Simulation summary

[DFT (PBE)] Fe17La2B3 in R-3m, #166: lattice constant a = 8.888 Å, lattice constant c = 12.49 Å
[hybrid DFT (HSE06)] Sn3Mg4GeAs8 in P1, #1, -1% axial strain in the [001] direction: volume = 26.7 Å³/atom
[hybrid DFT (HSE06)] Ta6WPd in I4/mmm (remark: without LO-TO splitting): highest zone-center phonon frequency = 200 cm-1
[r2SCAN+rVV10] K2TiN2 in P-3m1, +2.4% biaxial strain in the (0001) plane: density of states within about 0.2 eV of the Fermi level = 0.479 states/eV per atom, energy relative to the unstrained cell = 11.51 meV/atom, mean in-plane stress, positive in tension = 4.142 GPa
[WC] Ni4CoPd in Pmmm, #47: density of states within about 0.2 eV of the Fermi level = 1.280 states/eV per atom, spin polarisation near the Fermi level = -75.68 %, largest spin moment on one atom = 1.871 μB
[PET-OMat-S (machine-learned potential)] Mn12Si5 in R32, #155: formation energy = -0.30 eV/atom
[DFT (PBEsol)] antiperovskite InLa3N: lowest optical phonon at the zone centre (negative if imaginary) = 79.43 cm⁻¹
[DFT (r2SCAN)] GaIn2PtZr4 in I4mm, #107: density = 8.821 g/cm³, mean distance to the nearest neighbour = 2.968 Å, lattice constant a = 4.389 Å, lattice constant c = 33.59 Å